Simulation summary

Task: estimate the ωB97M-V/SMD//B3LYP-D4 result for the fourth transition state in the aqueous cleavage of the Si-N bond of Si(NH2)3-N(SiH3)2 (a cluster model of silicon nitride) by HF with H3O⁺ (3 further explicit waters, etchant at 1 mol/L, its parts already together, associative path; at this point: Si-F forms).
Answer: bond order (Wiberg) of the Si–N linkage to the departing fragment 0.76, intrinsic atomic orbital (IAO) charge on the Si center 1.75 e, intrinsic atomic orbital (IAO) charge of the departing nitrogen -1.33 e and Wiberg bond order (WBO) of the forming silicon–fluorine bond 0.08

Q: What does ωB97M-V//ωB97X-D3(BJ) give for the gas-phase ion-pair formation e⁻ + nBuNH2 → nBu⁺ (rearranged) + NH2⁻ + e⁻ (parent molecule: butylamine) (remark: not checked against measurements)?
A: The 0 K thermochemical threshold energy is 9.89 eV.

Task: estimate the r2SCAN result for a Ga atom (neighbours O at 1.90, 1.91, 1.99, 2.00 and 2.07 Å; nearest metal Ga at 3.05 Å; 4.89 Å from the defect) at an O vacancy (charge +1; the missing O was bonded to 3 Ga; nearest metals Ga at 1.2 Å, Ga at 1.8 Å, Ga at 3.3 Å, Ga at 3.6 Å and Ga at 3.6 Å) in amorphous indium-gallium oxide (1:5 In:Ga) (remark: not checked against measurements; a learned potential made the glass; this method's Ga and In couplings were 30 to 70% too small in two measured radicals; the isotropic part lacks core polarization; this form is never the stable one in HSE06).
Answer: A_iso(⁶⁹Ga) 100 MHz, ⁶⁹Ga hyperfine tensor principal component with the smallest absolute value 98.0 MHz, principal value of A(⁶⁹Ga) with the second-largest magnitude 98.0 MHz and principal ⁶⁹Ga HFCC (largest in magnitude) 104 MHz

Q: What does HISS give for an O vacancy with added H near the interface of amorphous HfO2 on amorphous In3GaZn2O8 (1.2 Å into the amorphous In3GaZn2O8 from interface 1) (remark: one site in one model; the defect moves or rebonds away from this site; a lower structure may be missing; the passivant doesn't stay bonded at the defect; not checked against measurements)?
A: The defect passivation energy, H₂ molecule reference, mid-gap Fermi level of amorphous In₃GaZn₂O₈ (negative = energy released) is 0.26 eV.

Q: What does r2SCAN+rVV10 with PBEsol's Born charges and ε∞ give for Sr₃Ti₂O₇:La,Sc (RP structure, 1 La_Sr and 1 Sc_Ti per 2 f.u.) (lowest arrangement found, stress-free, space group P1, the ideal Ruddlesden-Popper cell's axes a ≤ b, single domain at 0 K and fixed strain) (remark: this method missed its lab check; the cell is polar, so this may be a frozen ferroelectric's response)?
A: The smallest principal value of the zero-frequency dielectric tensor is 23.8, the second-largest eigenvalue of the total (electronic + ionic) dielectric tensor is 58.3 and the static relative permittivity εr (maximum principal value) is 92.5.

Q: What does rev-vdW-DF2 give for CH₃(a) → CH₂(a) + H(a) on the Rh(211) facet (remark: not checked against measurements)?
A: The surface reaction energy ΔE, each adsorbate in its own cell is -0.07 eV.

Q: What does harmonic transition-state theory on rev-vdW-DF2 give for the SiF₃CH₃* → SiF₂CH₃* + F* step on the Si-terminated RhSi(011) slab (MnP prototype, axes b < a < c) (remark: this method missed its lab check on barriers)?
A: The log10 of the rate constant of the forward reaction in s⁻¹ at 200 °C is 3.9, the log10 of the rate constant of the forward reaction in s⁻¹ at 300 °C is 5.3, the log10 of the rate constant of the forward reaction in s⁻¹ at 400 °C is 6.3, the log10 of the reverse rate constant in s⁻¹ at 300 °C, per site at unit coverages is -0.1 and the log₁₀ of the surface reaction probability per collision from the gas phase at 300 °C is -7.6.

Q: What does ωB97M-V//ωB97X-D3(BJ) give for the gas-phase ion-pair formation e⁻ + [GaI3]2 → GaI3⁺ + GaI3⁻ + e⁻ (remark: not checked against measurements)?
A: The 0 K thermochemical threshold energy is 7.96 eV.

Task: estimate the r2SCAN+rVV10 result for a short-circuited WN(0001)/HfO₂(001)/WN(0001) capacitor with a polar Pca2_1 film and N-terminated electrodes (8 cation layers thick, NiAs-type WN strained to match the film, single domain with abrupt interfaces, polarization relative to cubic fluorite, layers numbered along the polarization direction) (remark: not checked against measurements; the electrode is strained by up to 6.7%; an electrode reconstructed).
Answer: layer-resolved density of states at EF for cation layer 1 0.016 per eV per cation, layer-resolved density of states at EF for cation layer 2 0.00076 per eV per cation, layer-resolved density of states at EF for cation layer 3 4.2e-05 per eV per cation, layer-resolved density of states at EF for cation layer 4 3.7e-06 per eV per cation, layer-resolved density of states at EF for cation layer 5 7e-06 per eV per cation and layer-resolved density of states at EF for cation layer 6 8.3e-05 per eV per cation

Task: estimate the r2SCAN-D4//ωB97X-D3(BJ) result for the gas-phase dissociative electron attachment e⁻ + MgCl(NMe2) → MgCl + NMe2⁻ (remark: not checked against measurements).
Answer: 0 K thermochemical threshold energy 2.14 eV

Q: What does r2SCAN+rVV10 give for a free-standing (001) film of 4 cation layers cut from polar orthorhombic (Pca21) ZrO2 (polar axis c, with 1 × (F⁻ added on the positive face and O replaced by F on the negative face) per 27 Å² cell) (remark: not checked against measurements)?
A: The average bond length of 4-fold coordinated O at the positive polar surface is 2.19 Å and the average Bader charge of 4-fold coordinated O on the positive polar surface is -1.36 e.

Task: estimate the ωB97M-V//ωB97X-D3(BJ) result for the loss of PH₃ from Mo(CO)₅(PH₃) to give Mo(CO)₅ in the gas phase (remark: not checked against measurements).
Answer: BDE(0 K) 1.37 eV

Q: What does optB88-vdW//rev-vdW-DF2 give for atomic hydrogen adsorbed as a layer on Co/Si-terminated CoSi₂(110) (surface cell area 1.21 nm²) (remark: not checked against measurements; lies above a mixture of thinner and denser layers in rev-vdW-DF2)?
A: The ΔEf per adsorbate at 2.5 nm^-2 vs. H₂(g), mean is -0.24 eV.

Q: What does ωB97M-V//ωB97X-D3(BJ) give for the gas-phase dissociative ionization e⁻ + HfCl3(OCH2CF3) → HfCl3 + OCH2CF3⁺ (rearranged) + 2 e⁻ (remark: not checked against measurements)?
A: The 0 K thermochemical threshold energy is 13.16 eV.

Q: What does scalar-relativistic LDA give for an isolated pair of neutral Cl and Zn atoms (lowest electronic state found, head-on collision, by centre-of-mass energy) (remark: not checked against measurements)?
A: The r_min(E = 1000 eV) is 0.4971 Å and the r_min(E = 3000 eV) is 0.3305 Å.

Task: estimate the rev-vdW-DF2 result for Al/Ir-terminated IrAl(110) with one Ir atom 0.3 Å below the surface replaced by O (optimized geometry has O off its nominal site) (remark: this method missed its lab check on pure metals; metastable, as the impurity lies lower away from the site).
Answer: ΔE for host + H₂O(g) → host with O replacing one Ir + H₂(g) + Ir(s) 1.22 eV and E_seg (vs. equivalent site 4.4 Å deep, negative when this site is preferred) -1.00 eV